First-principles data

SCAN predicts that IrAgCs₂Cl₆ (P3̄m1) (remark: doubtful: it includes the strain energy of another functional's geometry) has an energy of formation of -1.34 eV per atom.
DFT-r2SCAN gives PtTeSe (Pmn2₁) an energy of formation of -0.23 eV per atom.